## Al₅Mg₇Ba (Cm)
r2SCAN meta-GGA results
lattice constant a: 11.50 Å
unit-cell edge length b: 9.918 Å
unit-cell parameter c: 5.694 Å

## Ba4PdSeI2 (P2/m)
r²SCAN+SOC results
D(E) averaged from about 0.4 eV below to about 0.4 eV above E_F: 0.685 states/eV per atom